DFT results

non-crystalline In–Ga–Zn oxide with [In]:[Ga]:[Zn] = 1:1:4, Zn atom (bonded to 4 O at 1.88 to 2.08 Å) (the 2nd highest in coupling of 3 such), quenched sample no. 2, free of defects; r2SCAN with semicore states (remark: such values missed their lab check; a learned potential made the glass); C_Q (e²qQ/h) of ⁶⁷Zn -21.9 MHz